First-principles data

According to r2SCAN+rVV10, Mo2CSi (space group R-3m, no. 166) has a formation enthalpy of -0.07 eV atom⁻¹.